Calculated properties

With PBEsol (partly with r2SCAN force constants) + T-matrix and Boltzmann transport, we obtain for P_{Si} in 4H-silicon carbide (polytype 4H, cubic (k) Si site, charge state +1, N_def = 1E20 cm^-3, temperature 300 K, RTA solution, carrier scattering of phonons omitted) (remark: the same calculation in r2SCAN missed its lab check on dopants that give free carriers; the defect's scattering is probably a little low) a frequency up to which the spectral thermal conductivity integrates to 50% of κ_lat of 4.6 THz and a cutoff phonon mean free path for 50% accumulation of κ_lat of 1000 nm.
Calculations on Sb on P's site in zinc-blende InP (space group F-43m) (neutral, 1e20 defects/cm³, 300 K, relaxation-time approximation) with r2SCAN + T-matrix and Boltzmann transport (remark: this method missed its lab check) yield a frequency up to which the spectral thermal conductivity integrates to 50% of κ_lat of 1.2 THz and a cutoff phonon mean free path for 50% accumulation of κ_lat of 260 nm.
Calculations on C on Ge's site in zinc-blende GeSi (space group F-43m) (ordered model, neutral, 1e20 defects/cm³, 300 K, relaxation-time approximation) with HSE06 (partly with r2SCAN force constants) + T-matrix and Boltzmann transport (remark: the same calculation in r2SCAN missed its lab check; the real, disordered material conducts heat much less well) yield a frequency up to which the spectral thermal conductivity integrates to 50% of κ_lat of 1.7 THz and a cutoff phonon mean free path for 50% accumulation of κ_lat of 960 nm.
Calculations on Ge_{Al} in alpha-alumina (+1 charge state, 1 × 10²⁰ defects per cm³, at 300 K within the relaxation time approximation, excluding scattering by free carriers) with HSE06 (partly with r2SCAN force constants) + T-matrix and Boltzmann transport (remark: the same calculation in r2SCAN missed its lab check on dopants that give free carriers; the defect's scattering is probably a little low) yield a frequency up to which the spectral thermal conductivity integrates to 50% of κ_lat of 4.5 THz and a cutoff phonon mean free path for 50% accumulation of κ_lat of 50 nm.
Calculations on Rh_{C} in diamond (carbon) (+1 charge state, 1 × 10²⁰ defects per cm³, at 300 K within the relaxation time approximation, excluding scattering by free carriers) with PBEsol (partly with r2SCAN force constants) + T-matrix and Boltzmann transport (remark: the same calculation in r2SCAN missed its lab check on dopants that give free carriers; from a small supercell, whose images affect the defect strongly) yield a frequency up to which the spectral thermal conductivity integrates to 50% of κ_lat of 12 THz and a cutoff phonon mean free path for 50% accumulation of κ_lat of 160 nm.
With r2SCAN + T-matrix and Boltzmann transport, we obtain for Co_{Al} in wurtzite aluminum nitride (space group P63mc, hexagonal) (defect density 1e20 cm-3, -1 charge state, 3 unpaired spins, 300 K, BTE-RTA, electron-phonon scattering not included) (remark: this method missed its lab check on dopants that give free carriers; the defect's scattering is probably a little low; leaves out scattering by the defect's spin or reorientation) a frequency up to which the spectral thermal conductivity integrates to 50% of κ_lat of 3.3 THz and a cutoff phonon mean free path for 50% accumulation of κ_lat of 540 nm.
With HSE06 (partly with r2SCAN force constants) + T-matrix and Boltzmann transport, we obtain for N_{O} in ZnInGaO4 (indium gallium zinc oxide) (space group R3m, rhombohedral) (ordered model, (3 Ga + 1 Zn)-coordinated O site, neutral, 1 unpaired electron, 1e20 defects/cm³, 300 K, relaxation-time approximation) (remark: the same calculation in r2SCAN missed its lab check; leaves out scattering by the defect's spin or reorientation; the real, disordered material conducts heat much less well) a frequency up to which the spectral thermal conductivity integrates to 50% of κ_lat of 1.8 THz and a cutoff phonon mean free path for 50% accumulation of κ_lat of 180 nm.
Calculations on Cl_{As} in ZB indium arsenide (+2 charge state, 1 × 10²⁰ defects per cm³, at 300 K within the relaxation time approximation, excluding scattering by free carriers) with r2SCAN + T-matrix and Boltzmann transport (remark: this method missed its lab check on dopants that give free carriers; the defect's scattering is probably a little low; the host's gap nearly or wholly closes in this functional) yield a frequency up to which the spectral thermal conductivity integrates to 50% of κ_lat of 0.81 THz and a cutoff phonon mean free path for 50% accumulation of κ_lat of 340 nm.